Computed values

We ran DFT-LDA on BeZnSnPbAs4 (space group I-4) (remark: doubtful: it includes the strain energy of another functional's geometry) and found that its ΔE_mix vs. I-4 BeZnSn2As4 and I-4 BeZnPb2As4 is -1.936 meV atom⁻¹.